Compound & Symmetry & System & Theory & Remark & Magnetic moment [μ_B/atom] \\
\hline
L12 Fe3Pd & Pm-3m & spins ferromagnetic & SCAN & - & 2.29 \\
Sr$_{2}$CaCr$_{2}$O$_{6}$ & I4/mmm & - & r2SCAN & - & 0.55 \\
Nd2O2Se & P-3m1 & -1% biaxial strain in the (0001) plane & PBEsol & - & 1.20 \\
NiCu & Pm-3m & - & LDA & - & 0.06 \\
NaV$_{2}$O$_{4}$ & Fd$\bar{3}$m & - & PBEsol & - & 0.42 \\
CoCu & P6$_{3}$/mmc & under uniaxial strain of +1.6% in the [1$\bar{1}$00] direction & PBEsol & - & 0.77 \\
Co$_{2}$TiWO$_{8}$ & Amm2 & cell parameters taken from Co$_{2}$ZrWO$_{8}$ & HSE06 & - & 0.67 \\
CuF$_{2}$ & - & two-dimensional structure, in-plane strain: +2.4%, biaxial & PBEsol+U & - & 0.33 \\
RhCo & Fd$\bar{3}$m & - & PBE & - & 1.11 \\
La$_{2}$RuAlO$_{6}$ & P4/mmm & under 3 GPa & PBEsol & - & 0.03 \\
CoS2O5 & C2/c & - & PBE+U & - & 0.00 \\
SrBaRhO$_{4}$ & I4mm & - & PBE & doubtful & 0.00 \\
Cr3CoO6 & Pc & - & PBE+U & - & 0.30 \\
VZn$_{2}$Ge & P4/mmm & - & r2SCAN & - & 0.41 \\
Lu2CrFeO6 & P21/c & - & PBE+U & - & 0.20 \\
LaFeAl$_{2}$O$_{6}$ & P4/mmm & - & r2SCAN & - & 0.50 \\
BaMnSb$_{2}$ & I4/mmm & under 1.5 GPa & PBE0 & - & 0.00 \\
CoNi3B2 & Fmm2 & +1% uniaxial strain along [001] & PBEsol & - & 0.11 \\
WVS2Te2 & P-6m2 & on the lattice of WMoS2Te2 & PBE & - & 0.16 \\
EuCu & Pm$\bar{3}$m & - & PBE & - & 3.55 \\
FeSe & Fm-3m & - & PBE & not the ground state & 1.62 \\
rutile-type NiF$_{2}$ & - & - & r2SCAN+rVV10 & - & 0.00 \\
H$_{12}$CuGeN$_{2}$O$_{6}$ & P$\bar{1}$ & - & HSE06 & - & 0.05 \\
Fe$_{2}$CrMoO$_{8}$ & C2/m & - & PBE+U & - & 0.67 \\